DFT results

r²SCAN+rVV10 run on CdZnTe2(100) [P-4m2] [zincblende (110)] covered by MgWO4(010) [P2/c] finished: work per unit area to separate the interface into two free surfaces = 0.243 J/m^2, d_min (film–substrate) = 2.65 Å, dipole potential step across the interface = -0.182 eV
r²SCAN+rVV10 run on MgO(100) [Fm-3m] covered by MgH2(100) [P42/mnm] finished: work per unit area to separate the interface into two free surfaces = 1.01 J/m^2, d_min (film–substrate) = 1.89 Å, dipole potential step across the interface = 1.34 eV
r²SCAN+rVV10 run on FePt(100) [P4/mmm] covered by CoSi2(110) [Fm-3m] finished: work per unit area to separate the interface into two free surfaces = 4.32 J/m^2, d_min (film–substrate) = 2.40 Å, contact potential difference = 0.228 eV
r²SCAN+rVV10 run on Pm-3m NiAl(110) on P31c Si3N4(10-10) (remark: this method failed a lab check: work of separation) finished: work per unit area to separate the interface into two free surfaces = 2.39 J/m^2